Simulation summary

Ag₂PtCeMg₄ (R3̄m, #166) / GGA-PBEsol / formation energy: -0.22 eV per atom